First-principles data

crystal	symmetry	theory	remark	ΔH$_f$ [eV atom⁻¹]	observed
SnTeO$_5$	Pnma, #62	PBE	-	-0.89	-
Cd5HgS5Se	P31m	PBEsol	-	-0.56	-
KLuAlTaO6	P4mm	PBE	-	-2.84	-
ordered Cd$_{0.5}$Hg$_{0.5}$Te	P3m1, #156	WC	doubtful: it includes the strain energy of another functional's geometry	-0.22	-
AlVO$_3$	Pm$\bar{3}$m, #221	PBEsol	-	-1.88	-
hexagonal Mg2Ni	P6222	TPSS	doubtful: it includes the strain energy of another functional's geometry	-0.12	formation enthalpy -12.4 kcal/mol (hexagonal, 298 K)
ordered Zr$_{0.75}$Ti$_{0.25}$O$_2$	P$\bar{4}$3m, #215	PBE	doubtful: it includes the strain energy of another functional's geometry	-3.26	-
ordered Zr$_{0.5}$Hf$_{0.5}$Si	Pmmn, #59	PBE	doubtful: it includes the strain energy of another functional's geometry	-0.50	-
BaSr2PAs	P4mm	PBE	-	-0.92	-
Lu2Fe17C3	R-3m	PBE	-	-0.09	-
YAl$_2$N$_3$	Cmcm, #63	PBEsol	doubtful: it includes the strain energy of another functional's geometry	-1.22	-
Ta$_2$CP	P6$_3$/mmc, #194	PET-OMAD-S (machine-learned potential)	-	-0.84	-
RbHClF	Ima2, #46	PBEsol	-	-1.84	-
ordered SnSe$_{0.875}$Te$_{0.125}$	C2/m, #12	PBEsol	-	-0.41	-
Ge$_6$TeS$_2$Se$_3$	Cm, #8	PET-OMAD-S (machine-learned potential)	-	-0.17	-
In$_2$AlAs$_3$	P3m1, #156	r²SCAN	doubtful: it includes the strain energy of another functional's geometry	-0.44	-